Computed values

orthorhombic LaSb2 in Cmce, (110) facet, film thickness 6.6 Å; WC; density of states within about 0.2 eV of the Fermi level: 0.396 states/eV per atom
cubic FeAl in Pm-3m, (110) facet, film thickness 6.2 Å; DFT-LDA; density of states within about 0.2 eV of the Fermi level: 1.298 states/eV per atom; spin polarisation near the Fermi level: -61.51 %; largest spin moment on one atom: 1.481 μB